DFT results

At the r2SCAN+U level, CoNi<sub>15</sub>O<sub>48</sub>Sr<sub>16</sub> (space group Cm, no. 8) shows a volume per atom of 12 Å^3/atom.